Calculated properties

Q: What does r2SCAN give for Bi$_{3}$ZnZr$_{5}$ (P6$_{3}$/mcm)?
A: The average Bader charge of Zr is 1.08 e, the average Bader charge of Zn is -1.14 e and the average Bader charge of Bi is -1.42 e.

Q: What does r2SCAN+rVV10 give for YBiSe3 (R3m)?
A: The average Bader charge of Y is 1.93 e, the average Bader charge of Bi is 1.11 e and the average Bader charge of Se is -1.01 e.

Task: estimate the r2SCAN result for P$_{3}$Pt$_{7}$Sr$_{2}$Zn (I-4m2).
Answer: average Bader charge of Sr 1.41 e, average Bader charge of Pt -0.46 e, average Bader charge of Zn 0.79 e and average Bader charge of P -0.14 e

Q: What does r2SCAN give for YCoRu2C (P4/mmm)?
A: The average Bader charge of Y is 1.63 e, the average Bader charge of Co is 0.18 e, the average Bader charge of Ru is -0.33 e and the average Bader charge of C is -1.15 e.

Q: What does r2SCAN+rVV10 give for BiCsNa$_{2}$ (P-3m1)?
A: The average Bader charge of Cs is 0.61 e, the average Bader charge of Na is 0.76 e and the average Bader charge of Bi is -2.14 e.

Q: What does r2SCAN+rVV10 give for C$_{14}$H$_{10}$N$_{4}$O$_{6}$ (P2$_{1}$/c)?
A: The average Bader charge of C is 0.25 e, the average Bader charge of H is 0.20 e, the average Bader charge of O is -0.74 e and the average Bader charge of N is -0.26 e.

Task: estimate the r2SCAN result for Sr4CrN4 (Pnma).
Answer: average Bader charge of Sr 1.43 e, average Bader charge of Cr 1.10 e and average Bader charge of N -1.71 e

Task: estimate the r2SCAN result for Mn3VS8 (P63mc).
Answer: average Bader charge of Mn 1.33 e, average Bader charge of V 1.60 e and average Bader charge of S -0.70 e

Q: What does r2SCAN+U give for AsCoIrO$_{6}$ (P-31c)?
A: The average Bader charge of Co is 1.51 e, the average Bader charge of Ir is 2.03 e, the average Bader charge of As is 2.80 e and the average Bader charge of O is -1.06 e.

Q: What does r2SCAN+rVV10 give for C$_{13}$H$_{10}$CdCl$_{2}$N$_{6}$ (P-1)?
A: The average Bader charge of Cd is 1.21 e, the average Bader charge of C is 0.48 e, the average Bader charge of N is -1.31 e, the average Bader charge of H is 0.18 e and the average Bader charge of Cl is -0.69 e.

Task: estimate the r2SCAN result for AuCaPdSn (F-43m).
Answer: average Bader charge of Ca 1.38 e, average Bader charge of Pd -0.68 e, average Bader charge of Au -0.95 e and average Bader charge of Sn 0.25 e

Task: estimate the r2SCAN+rVV10 result for C$_{8}$H$_{12}$N$_{6}$NiO$_{6}$ (P2$_{1}$/c).
Answer: average Bader charge of Ni 1.35 e, average Bader charge of C 1.05 e, average Bader charge of O -1.26 e, average Bader charge of N -0.98 e and average Bader charge of H 0.31 e

Q: What does r2SCAN give for GeLa$_{2}$Si$_{2}$ (Cmcm)?
A: The average Bader charge of La is 1.33 e, the average Bader charge of Ge is -1.20 e and the average Bader charge of Si is -0.73 e.

Q: What does r2SCAN give for YZrRuIr (F-43m)?
A: The average Bader charge of Y is 1.62 e, the average Bader charge of Zr is 1.64 e, the average Bader charge of Ru is -1.28 e and the average Bader charge of Ir is -1.98 e.

Q: What does r2SCAN+rVV10 give for S$_{42}$Sr$_{17}$Ta$_{10}$ (P1)?
A: The average Bader charge of Sr is 1.56 e, the average Bader charge of Ta is 2.14 e and the average Bader charge of S is -1.14 e.

Q: What does r2SCAN give for NiPtZnZr (I-4m2)?
A: The average Bader charge of Zr is 1.69 e, the average Bader charge of Ni is -0.37 e, the average Bader charge of Pt is -1.46 e and the average Bader charge of Zn is 0.13 e.

Task: estimate the r2SCAN result for YZr$_{7}$ (Fm-3m).
Answer: average Bader charge of Y 1.00 e and average Bader charge of Zr -0.14 e

Q: What does r2SCAN give for Co$_{3}$Mo$_{2}$Rh$_{3}$ (Amm2)?
A: The average Bader charge of Mo is 0.84 e, the average Bader charge of Co is -0.02 e and the average Bader charge of Rh is -0.54 e.

Q: What does r2SCAN give for Ti4GaC2Sb (P-6m2)?
A: The average Bader charge of Ti is 1.51 e, the average Bader charge of Ga is -0.96 e, the average Bader charge of C is -2.09 e and the average Bader charge of Sb is -0.89 e.

Q: What does r2SCAN give for Y2Cu3In5 (Ibam)?
A: The average Bader charge of Y is 1.65 e, the average Bader charge of Cu is -0.59 e and the average Bader charge of In is -0.31 e.

Q: What does r2SCAN+rVV10 give for C$_{14}$H$_{13}$CuN$_{5}$O$_{2}$ (P-1)?
A: The average Bader charge of Cu is 1.10 e, the average Bader charge of C is 0.26 e, the average Bader charge of O is -1.17 e, the average Bader charge of N is -0.66 e and the average Bader charge of H is 0.07 e.

Q: What does r2SCAN give for O$_{2}$STb$_{2}$ (P-3m1)?
A: The average Bader charge of Tb is 2.11 e, the average Bader charge of O is -1.41 e and the average Bader charge of S is -1.40 e.

Task: estimate the r2SCAN result for AgHf (P4/nmm).
Answer: average Bader charge of Hf 0.85 e and average Bader charge of Ag -0.76 e

Q: What does r2SCAN give for Co$_{4}$TaZn$_{3}$ (I4/mmm)?
A: The average Bader charge of Ta is 1.10 e, the average Bader charge of Co is -0.35 e and the average Bader charge of Zn is 0.10 e.

Task: estimate the r2SCAN+U+rVV10 result for C2H12F4N2O2V (P21).
Answer: average Bader charge of N -1.15 e, average Bader charge of H 0.39 e, average Bader charge of V 2.24 e, average Bader charge of C 0.30 e, average Bader charge of O -1.11 e and average Bader charge of F -0.76 e

Q: What does r2SCAN give for HfMgZr$_{6}$ (P4/mmm)?
A: The average Bader charge of Mg is 1.40 e, the average Bader charge of Hf is -0.39 e and the average Bader charge of Zr is -0.17 e.

Task: estimate the r2SCAN result for In$_{2}$PdRh$_{3}$Y$_{2}$ (P3m1).
Answer: average Bader charge of Y 1.73 e, average Bader charge of Rh -1.06 e, average Bader charge of Pd -0.93 e and average Bader charge of In 0.33 e

Task: estimate the r2SCAN result for PaRu2Au (P4/mmm).
Answer: average Bader charge of Pa 1.54 e, average Bader charge of Ru -0.37 e and average Bader charge of Au -0.80 e

Task: estimate the r2SCAN+rVV10 result for Mo$_{2}$SeTe$_{3}$ (P3m1).
Answer: average Bader charge of Mo 0.77 e, average Bader charge of Te -0.32 e and average Bader charge of Se -0.59 e

Q: What does r2SCAN+rVV10 give for C$_{6}$H$_{8}$O$_{6}$ (P2$_{1}$)?
A: The average Bader charge of C is 0.78 e, the average Bader charge of H is 0.29 e and the average Bader charge of O is -1.17 e.

Q: What does r2SCAN give for CCa$_{4}$O$_{9}$Tl$_{2}$ (Imm2)?
A: The average Bader charge of Tl is 1.49 e, the average Bader charge of Ca is 1.61 e, the average Bader charge of C is 2.38 e and the average Bader charge of O is -1.31 e.

Task: estimate the r2SCAN+rVV10 result for CdCl$_{3}$FRb$_{2}$ (Immm).
Answer: average Bader charge of Rb 0.87 e, average Bader charge of Cd 1.32 e, average Bader charge of Cl -0.75 e and average Bader charge of F -0.80 e